DFT results

one adsorbed H atom on the bare (110) surface of InP by transition-state theory on PBEsol with r2SCAN+rVV10's prefactor (remark: the same calculation in r2SCAN+rVV10 missed its lab check on barriers) -> rate per path of hopping in the easiest direction (25 °C) 2e-06 s⁻¹, rate per path of hopping in the easiest direction (100 °C) 0.013 s⁻¹, rate per path of hopping in the easiest direction (250 °C) 300 s⁻¹, rate per path of hopping in the easiest direction (400 °C) 83000 s⁻¹
AlN(10-10), with one OH on each top Al and one H on each top N, band of the antisymmetric C-H stretch of CH3 bonded to N (the lower in wavenumber of 2 such; 5 modes per cell) at the reacting site after the step O-H* + Hf(NMe2)4 → O-Hf(NMe2)3* + HNMe2, 0.9 nm² cell by r2SCAN+rVV10 (remark: noisy force constants; the product may have lower forms) -> Cartesian force constant between the bond's two atoms (along the bond) 26.7 eV/Å²
clean W(110), surface W atom (bonded to 10 W, and to C of the adsorbate; level with the adsorbate-free surface's top heavy atom; one of 3 alike) beside reacted CF2 (split into CF (on W) and F (on W)), coverage 0.88 per nm² by r2SCAN ΔSCF on r2SCAN+rVV10 geometries (remark: its lab check passed, but had no case like this; other products may be lower) -> core-level W 4f7/2 binding energy (from the Fermi level, calibrated to one measured line) 31.18 eV, core-level W 4f7/2 binding-energy shift (relative to the substrate's own line) -0.21 eV, initial-state part of the W 4f7/2 shift (relative to the substrate's own line) -0.12 eV, final-state (screening) part of the W 4f7/2 shift (relative to the substrate's own line) -0.09 eV
cubic Pt (platinum) (Fm-3m, no. 225), (243)-oriented surface, unreconstructed, vicinal to (111) by r2SCAN+rVV10 on rescaled PBEsol geometries (remark: not checked against measurements) -> surface energy 2.24 J/m2; vs experiment: Pt (Fm-3m): mean surface energy 2.28 J/m² (solid at melting point)